reaction Rh(acac)(cod)* → Rh(cyclo[CH2CH2CHCHCH2CHCHCH])(acac)* + H* on Rh(211), acac: acetylacetonate, cod: 1,5-cyclooctadiene; optB88-vdW//rev-vdW-DF2 (remark: the same calculation in rev-vdW-DF2 missed its lab check); transition-state energy relative to the adsorbed reactant: 0.51 eV; ETS − E(gas-phase reactant): -2.95 eV